## orthorhombic NbPd in Pmma
r2SCAN meta-GGA results
ΔEf: -0.27 eV atom⁻¹

## orthorhombic Y2AuGe in Amm2
DFT (PBEsol) results
ΔEf: -0.93 eV atom⁻¹